DFT results

[r²SCAN] HfZn2 on 6H-SiC(000-1): interface energy = 0.77 J/m²
[r²SCAN] Si(110) covered by TiAl₂: interface energy = 0.89 J/m²